Calculated properties

Compound, Space group, System, Method, Remark, Result
RhAl₃, R-3m, -, PET-OMat-S (machine-learned potential), without LO-TO splitting, top zone-centre optical mode 363 cm⁻¹
rhombohedral KNbO3, R3m, -2% uniaxial strain along [0001], HSE06@PBE, -, calculated E_gap 4.16 eV
La₂NiSnO₆, P4/mmm, -, PET-OMat-S (machine-learned potential), -, volume 13.1 Å³ per atom
GaBi₃Al₄O₁₂, R3, -, SevenNet-l3i5 (machine-learned potential), -, E_form -2.10 eV atom⁻¹
zinc-blende SiGe, -, "+3.6% biaxial strain in the (110) plane, other dimensions held", GFN1-xTB (tight binding), -, frequency of the lowest Γ-point optical mode (negative values denote imaginary frequencies) 273.3 cm⁻¹
GaAl2B3N6, Cm, -3% uniaxial strain along [100], PBEsol, -, unit cell dimension a 10.26 Å; unit-cell edge length b 2.842 Å; c 6.878 Å; theoretical density 4.114 g/cm^3; average nearest-neighbor distance 1.654 Å; shortest Ga–neighbor distance in the first coordination shell 1.832 Å
Ba₂HfO₄, I4/mmm, at 8 GPa, PBEsol, -, calculated lowest direct bandgap 3.548 eV
LiLu₄AlS₈, F-43m, -, PBE, -, calculated E_gap 1.27 eV
AgPF₄, Cmmm, -, PBEsol, -, calculated lowest direct bandgap 1.942 eV
GaSc₃N₄, Pmm2, at 8 GPa, GW (G₀W₀@PBE), -, calculated lowest direct bandgap 2.280 eV
Fe₄Co₃Pd, Im-3m, on the lattice of Fe4Co3Ni, PBEsol, -, magnetization M 2.05 μB per atom
CoCu₃Al₃, R3m, "+2.4% biaxial strain in the (0001) plane, other dimensions held", PBEsol, -, average nearest-neighbor distance 2.528 Å; shortest Cu–neighbor distance in the first coordination shell 2.560 Å; longest Cu bond length in the first coordination shell 2.758 Å